Cr3MoV2 [Cmmm] by r²SCAN -> real part of the dielectric constant at a wavelength of 633 nm 18, imaginary part of the dielectric constant at a wavelength of 633 nm 32
AlWGe [F222] by r²SCAN -> real part of the dielectric constant at a wavelength of 633 nm 17, imaginary part of the dielectric constant at a wavelength of 633 nm 24